Calculated properties

orthorhombic ordered Sn0.375Ge0.625 [#25], neutral missing Sn atom (VSn) (site 2 of 3), Sn-rich environment, 32 atoms per supercell by DFT-r2SCAN -> formation energy 1.67 eV
hexagonal Pd-Cd compound PdCd3 [#194] by N12 -> formation energy -0.21 eV per atom
tetragonal Sc-Rh-Ga compound Sc3RhGa2(110) slab [#123], t_film = 7.0 Å by DFT-PBEsol -> surface energy 1.49 J/m²
tetragonal Ti-Ta-Mn compound Ti2TaMn [#123], Zr-on-Ti substitution (ZrTi), 1 out of 16 by DFT-PBEsol -> density of states within about 0.4 eV of the Fermi level 1.093 states/eV per atom
hexagonal lithium niobium oxide LiNbO2 [#194], Sb-on-Li substitution (SbLi), 1 out of 8 by DFT-PBEsol -> net spin moment of the cell 2 μB, largest spin moment on one atom 0.478 μB
GaGeO3 [P-31m], Al substituting for Ga, 1 in 6 by DFT-HSE06 -> theoretical widest gap near the Fermi level 4.129 eV, theoretical gap between filled and empty levels 4.129 eV
hexagonal yttrium vanadium nitride YVN2(11-20) slab [#194], t_film = 6.1 Å by optPBE-vdW (remark: doubtful) -> work function 2.76 eV
ScIrGa2, (110) film, about 8 Å thick (on the ordered crystal's own axes), with Mg for the outermost Sc by DFT-PBEsol -> mean distance to the nearest neighbour 2.509 Å, height between the outermost atoms 6.510 Å, distance from a replaced site to the nearest atom of the rest of the film 2.664 Å
tetragonal Sc-Mo compound Sc3Mo4(100) slab [#139], t_film = 7.9 Å by AM05 (remark: doubtful: it includes the strain energy of another functional's geometry) -> surface energy 2.39 J/m²
tetragonal calcium tungsten oxide CaWO4(101) slab [#88], t_film = 14.2 Å by HISS -> ionization energy 7.96 eV
orthorhombic Rb-Cd-Sn compound Rb2CdSn [#63], neutral missing Sn atom (VSn), 32-atom supercell by DFT-r2SCAN -> mean outward shift of the defect site's first shell of neighbours -0.119 Å, largest shift of a host atom 0.193 Å
thorium nitride ThN, (001)-oriented film, thickness of about 13 Å, with substitution of the outermost Th by Ti by HISS -> work function 3.27 eV
monoclinic lithium aluminum gallium oxide Li3AlGa2O6(010) slab [#8], t_film = 13.8 Å by DFT-r2SCAN -> surface energy 0.88 J/m²
IrPtGe [F-43m], neutral Ge-on-Pt antisite, 24-atom cell, from the pure elements by vdW-DF3-opt1 (remark: doubtful) -> formation energy 1.67 eV
Hf2InC [R3m], (11-20) surface, 8.2 Å film by vdW-DF -> density of states within about 0.2 eV of the Fermi level 0.650 states/eV per atom
MgTiIrGa [F-43m], Nb substituting for Ti, 1 in 16 by r²SCAN+rVV10 -> substitution energy 1.56 eV
orthorhombic Mn-Pt-Cu compound MnPt2Cu5 [#55], neutral missing Pt atom (VPt), 32-atom supercell, elemental reference states by DFT-r2SCAN -> formation energy 2.28 eV
monoclinic LuSc3H4O4Se4 [#8] by AM05 -> hole mass (harmonic mean over directions) 0.639 m_e
HgZnSeTe [R3m], neutral Hg vacancy (next to 3 Se and 1 Te), 32-atom cell, from the pure elements by r²SCAN+SOC (remark: doubtful: it includes the strain energy of another functional's geometry) -> formation energy 1.91 eV
orthorhombic CuGeO3 [#51] by MS-PBEl (remark: not the ground state) -> theoretical gap between filled and empty levels 0.000 eV
tetragonal Co-Ni-Pt compound CoNi3Pt4 [#139] by EAM (force field) -> shear modulus (Hill average) 58.86 GPa, Young's modulus (Hill average) 162.1 GPa, highest zone-centre vibration of the computed cell 246.6 cm⁻¹, energy of mixing from CoPt and NiPt in the P4/mmm structure 0.746 meV/atom, Poisson's ratio (Hill average) 0.377, longitudinal speed of sound in a polycrystal 4.230 km/s
monoclinic In3GaAl4SbAs7 [#6] by DFT (LDA) (remark: doubtful: it includes the strain energy of another functional's geometry) -> formation energy -0.28 eV per atom
trigonal Mg2SeI2 [#164], atomically thin sheet, layer count 3 by HISS+SOC -> theoretical band gap 3.50 eV
rhombohedral platinum palladium selenide Pt3PdSe8 [#166], atomically thin sheet, layer count 2 by TM -> ionization energy 5.31 eV